Computed values

compound, system, functional, remark, result
"initially bare Si0.5Ge0.5(100), with buckled dimers (p(2×2)), after adsorbing 16.3 F per nm²", "reaction HF(g) → F(surface) + 1/2 H2(g), lateral cell area of 1.23 nm²", r²SCAN+rVV10, "this method missed its lab check on metals; a rebuilt layer, which a real surface needn't reach; one random arrangement of the alloy", mean reaction energy (from zero up to this coverage) -1.55 eV
"AlN(10-10), with one NH2 on each top Al and one H on each top N, after replacing 6.5 NH2 per nm² by Cl", "reaction NH2(surface) + HCl(g) → Cl(surface) + NH3(g), lateral cell area of 0.93 nm²", r²SCAN+rVV10, not checked against measurements, mean reaction energy (from zero up to this coverage) -0.81 eV; mean reaction energy (from 4.3 per nm² up to this coverage) -0.46 eV
"initially bare Al(110), after adsorbing 2.2 I per nm²", "reaction I(g) → I(surface), 0.90 nm² cell", RPBE//r²SCAN+rVV10, r2SCAN+rVV10 missed its lab check, mean reaction energy (from zero up to this coverage) -2.30 eV
clean p(2×2)-reconstructed Ge(100) surface with asymmetric (buckled) dimers after uptake of 12.5 Br atoms/nm², "reaction 1/2 Br2(g) → Br(surface), lateral cell area of 1.28 nm²", r²SCAN+rVV10, "this method missed its lab check on metals; a rebuilt layer, which a real surface needn't reach", mean reaction energy (from zero up to this coverage) -1.49 eV; mean reaction energy (from 9.4 per nm² up to this coverage) -1.20 eV
"amorphous HfO₂ with 6.7 × 10¹⁴ OH cm⁻² originally, after conversion of 1.7 × 10¹⁴ cm⁻² of them to F", "reaction OH(surface) + 1/2 F2(g) → F(surface) + 1/2 O2(g) + 1/2 H2(g), lateral cell area of 1.20 nm²", rev-vdW-DF2//r²SCAN+rVV10, not checked against measurements; one patch of a glass that a learned potential made, mean reaction energy (from zero up to this coverage) -0.88 eV
"mixed Cl/F-terminated Si(111), made from the one-Cl-per-top-Si-atom surface by replacing 2.6 Cl per nm² with F", "reaction Cl(surface) + 1/2 F2(g) → F(surface) + 1/2 Cl2(g), lateral cell area of 1.15 nm²", RPBE//r²SCAN+rVV10, r2SCAN+rVV10 missed its lab check on metals, mean reaction energy (from zero up to this coverage) -2.12 eV
"initially bare cubic TaN(100), after replacing 7.8 N per nm² by O", "reaction N(surface) + H2O(g) + 1/2 H2(g) → O(surface) + NH3(g), lateral cell area of 0.77 nm²", RPBE//r²SCAN+rVV10, "not checked against measurements; a rebuilt layer, which a real surface needn't reach; the starting surface has a lower form", mean reaction energy (from zero up to this coverage) -1.31 eV; mean reaction energy (from 5.2 per nm² up to this coverage) -1.36 eV
"F adsorbed on clean Cu(110), coverage 8.4 nm⁻²", "reaction 1/2 F2(g) → F(surface), lateral cell area of 0.72 nm²", r²SCAN+rVV10, this method missed its lab check, mean reaction energy (from zero up to this coverage) -3.26 eV; mean reaction energy (from 5.6 per nm² up to this coverage) -2.92 eV
"β-Si3N4(0001) with 6.0 OH and 6.0 NH per nm², after replacing 0.7 OH per nm² by F", "reaction OH(surface) + HF(g) → F(surface) + H2O(g), 1.50 nm² cell", RPBE//r²SCAN+rVV10, not checked against measurements; the starting surface has a lower form, mean reaction energy (from zero up to this coverage) -0.42 eV
"hydroxylated α-quartz SiO₂(0001) with 9.7 geminal silanols per nm², after adsorption of 2.8 HCl per nm²", "reaction HCl(g) → HCl(surface, split or whole), lateral cell area of 1.44 nm²", r²SCAN+rVV10, not checked against measurements, mean reaction energy (from zero up to this coverage) -0.31 eV; mean reaction energy (from 1.4 per nm² up to this coverage) -0.31 eV
reconstructed clean β-Ga₂O₃(010) surface after replacement of 7.3 O atoms per nm² with 2 Cl each, "reaction O(surface) + 2 HCl(g) → 2 Cl(surface) + H2O(g), lateral cell area of 1.37 nm²", r²SCAN+rVV10, "not checked against measurements; a rebuilt layer, which a real surface needn't reach", mean reaction energy (from zero up to this coverage) -1.54 eV; mean reaction energy (from 5.1 per nm² up to this coverage) -0.57 eV
"TiN(111), with a full layer of O in the places of the next N, after adsorbing 12.9 F per nm²", "reaction HF(g) → F(surface) + 1/2 H2(g), lateral cell area of 0.93 nm²", rev-vdW-DF2//r²SCAN+rVV10, "not checked against measurements; a rebuilt layer, which a real surface needn't reach", mean reaction energy (from zero up to this coverage) -0.68 eV